At the r2SCAN level, Ge3N4 in P63/m (β-Si3N4-type structure, in shear on (0001) along [-12-10], other stresses relaxed) shows a shortest interatomic distance d(Ge–N) at the highest stress for pairs that were neighbours before straining of 1.82 Å and a longest Ge-N distance at maximum stress among pairs that are neighbours in the undeformed lattice of 1.90 Å.